crystal  symmetry  system  experiment  theory  remark  computed band gap [eV]
rhombohedral FeInO3  R32, #155  -  -  PBEsol0  -  4.40
cubic TaPtSi  F-43m, #216  -  -  MS2  -  0.00
orthorhombic HfSnO4  Cmmm, #65  uniaxial strain ∥ [100]: +2%  -  GW (G0W0@PBE)  -  3.53
orthorhombic W3Al5  Pmmm, #47  in the Ta3Al5 lattice  -  LAK  -  0.00
tetragonal SnSi3  P-4m2, #115  applied [001]–[100] shear of +2.4%  -  DFT-PBEsol  doubtful: the gap is so narrow that the bands may be crossed or inverted  0.06
tetragonal FeCo3PdNi3  P-4m2, #115  uniaxial strain ∥ [001]: +2.4%  -  PW91  -  0.00
cubic zinc sulfide  -  (001) biaxial strain, ε = +1%  unstrained ZnS (zincblende, F-43m): band gap = 3.8 eV (direct)  GW (G0W0@PBEsol)  -  3.24
trigonal WMoS3Se  P3m1, #156  (0001) biaxial strain, ε = -1.5%  -  GW (G0W0@PBE)  -  1.25